{"formula": "Y3Ge2", "sg": "P4/mbm", "xc": "r2SCAN+rVV10", "remark": "the magnetic order is undecided", "total magnetic moment per atom [μ_B/atom]": 0.13}
{"formula": "In2 La5", "sg": "Ibam", "xc": "r2SCAN+rVV10", "remark": "the magnetic order is undecided", "total magnetic moment per atom [μ_B/atom]": 0.04}
{"formula": "S1 Sb2 Se2", "sg": "R-3m", "xc": "r2SCAN+D4", "total magnetic moment per atom [μ_B/atom]": 0.00}
{"formula": "W2N (ditungsten nitride)", "sg": "P6_3/mmc", "xc": "r2SCAN+rVV10", "total magnetic moment per atom [μ_B/atom]": 0.00}
{"formula": "Ba1 Sr1 Zn1", "sg": "P4/nmm", "xc": "r2SCAN+rVV10", "total magnetic moment per atom [μ_B/atom]": 0.00}
{"formula": "Hf3 Rh1", "sg": "I-42m", "xc": "r²SCAN", "total magnetic moment per atom [μ_B/atom]": 0.00}
{"formula": "BaCu2SiS4", "sg": "I222", "xc": "r2SCAN+rVV10", "total magnetic moment per atom [μ_B/atom]": 0.00}
{"formula": "PbIn3O6", "sg": "R-3", "xc": "r²SCAN", "total magnetic moment per atom [μ_B/atom]": 0.00}
{"formula": "RbAg2AsS4", "sg": "I222", "xc": "HSE", "total magnetic moment per atom [μ_B/atom]": 0.00}
{"formula": "Li7 O6 Ta1", "sg": "P1", "xc": "r²SCAN", "total magnetic moment per atom [μ_B/atom]": 0.00}
{"formula": "Ga2 Rh1 Si2", "sg": "C2/m", "xc": "r²SCAN", "total magnetic moment per atom [μ_B/atom]": 0.00}
{"formula": "C1 Pb1 Tm3", "sg": "Pm-3m", "xc": "r²SCAN", "remark": "4f moments left out", "total magnetic moment per atom [μ_B/atom]": 0.00}
{"formula": "Bi2 Ca1", "sg": "Cmcm", "xc": "r²SCAN", "total magnetic moment per atom [μ_B/atom]": 0.00}
{"formula": "Mo2 V4 W5", "sg": "C2/m", "xc": "r²SCAN", "total magnetic moment per atom [μ_B/atom]": 0.00}
{"formula": "In2Sb2Se5", "sg": "P-3m1", "xc": "r2SCAN+rVV10", "total magnetic moment per atom [μ_B/atom]": 0.00}
{"formula": "W4Co2C", "sg": "Fd-3m", "xc": "r²SCAN", "total magnetic moment per atom [μ_B/atom]": 0.27}
{"formula": "Ru1 Ta8", "sg": "R-3", "xc": "r2SCAN+rVV10", "total magnetic moment per atom [μ_B/atom]": 0.00}
{"formula": "gray As", "sg": "R-3m", "xc": "rev-vdW-DF2", "total magnetic moment per atom [μ_B/atom]": 0.00}
{"formula": "As2 Hg1", "sg": "P6_3/mmc", "xc": "optB86b-vdW", "total magnetic moment per atom [μ_B/atom]": 0.00}
{"formula": "MgIn2S4 (magnesium indium sulfide)", "sg": "Fd-3m", "xc": "HSEsol", "total magnetic moment per atom [μ_B/atom]": 0.00}
{"formula": "As2 Cr1 Ti1", "sg": "P-3m1", "xc": "r²SCAN", "total magnetic moment per atom [μ_B/atom]": 0.00}
{"formula": "Ge3 Sn1", "sg": "P-4m2", "xc": "r2SCAN+rVV10", "total magnetic moment per atom [μ_B/atom]": 0.00}
{"formula": "Hg2 S1 Se1", "sg": "I-42d", "xc": "r²SCAN", "total magnetic moment per atom [μ_B/atom]": 0.00}
{"formula": "Fe2Be", "sg": "I4/mcm", "xc": "r²SCAN", "total magnetic moment per atom [μ_B/atom]": 1.63}